Simulation summary

Calculations on the C_Si–F_C center in 4H-SiC in P6_3mc (4H polytype, charge 0, spin 1/2, on the hexagonal site of Si and the quasi-cubic site of C, about Cs symmetry, nucleus: F with 1 Si at 1.62 Å, part of the defect, 2.4 Å from the atom with the most spin) with r2SCAN on HSE06 geometries yield a site spin magnetisation (Voronoi-cell integration) of 0.015 electrons. With G0W0@ωB97X-D3(BJ)//ωB97X-D3(BJ), we obtain for gaseous FeI(CO)2 (name: dicarbonyliodoiron) (remark: not checked against measurements) an IE of occupied level 19, numbered from the top with degenerate levels merged of 36.1 eV. With RPBE, we obtain for the rearranged defect that replaces one Al with O in Al3Ni in Pnma (remark: not checked against measurements) a formation energy relative to that of interstitial O next to a vacancy of Al, vacancy on the 8d Al site of -0.48 eV. Calculations on an O vacancy with added N near the interface of amorphous HfO2 on amorphous Al2O3 (0.1 Å into the amorphous Al2O3 from interface 1) with HSE (remark: one site in one model; the defect moves or rebonds away from this site; its depth differs with its charge) yield a net spin moment of the cell at charge +5 of 0.00 Bohr magnetons, a shortest bond length of the N atom, to O, charge state +5 of 1.226 angstrom and a q_IAO(N), charge state +5 of 0.40 e. Calculations on a Ga atom (bonded to 4 O; 2.92 Å from the defect) at interstitial H (charge -1; as H on metal; nearest metals Ga at 1.6 Å, Zn at 1.8 Å, Ga at 2.9 Å, Ga at 3.2 Å and In at 3.4 Å) in a-In–Ga–Zn–O with cation ratio In:Ga:Zn = 3:2:1 with LAK on r2SCAN geometries (remark: such values missed their lab check; a learned potential made the glass; usually not the lowest form at this charge) yield a ⁷¹Ga quadrupole coupling constant (C_Q) of 12.3 MHz. Calculations on an O atom (neighbours Zn at 2.01 Å (which has 3 O), In at 2.05 Å (6 O), Zn at 2.09 Å (4 O), In at 2.18 Å (6 O); 2.76 Å from the defect) at an O vacancy (charge 0; the missing O was bonded to 1 In and 2 Zn; nearest metals Zn at 1.6 Å, Zn at 1.6 Å, In at 1.8 Å, In at 3.1 Å and In at 3.6 Å) in amorphous In-Zn oxide (In:Zn = 5:1) (1 eV broadening, energy scale calibrated to ZnO's measured peak) with LAK with a full core hole on r2SCAN geometries (remark: not checked against measurements; a learned potential made the glass) yield an absolute height of the 1st of 2 peaks in the oxygen K-edge absorption spectrum of 1.03 Mb and an oxygen K-edge photoabsorption cross section at peak 2 of 2 of 0.77 Mb. With rev-vdW-DF2, we obtain for the band of the twist of NH2 bonded to two Ir (the lower in wavenumber of 2 such; one mode per cell) at the reacting site after the step N2H4 → NH2* + NH2* (N2H4 dissociates at its N-N bond) on adsorbate-free Ir(111) (A_cell = 1.0 nm²) (remark: such values missed their lab check in r2SCAN+rVV10; the product may have lower forms) a harmonic frequency of 759 cm-1. Calculations on W in place of Si at the (113) twin boundary in C54-phase TiSi2 (1.4 at./nm² of solute, a < b < c) with LAK + Landauer transport (remark: the same calculation in r2SCAN missed its lab check on pure metals' clean boundaries; may not be converged) yield an excess specific resistance relative to the clean boundary of 0.030 fΩ m², a specific resistance (resistance × area) of 1.69 fΩ m², a ⟨R⟩, average electron reflection probability of 50.6 % and a Landauer conductance per unit cross-sectional area of 0.2992 ×10¹⁵ S/m².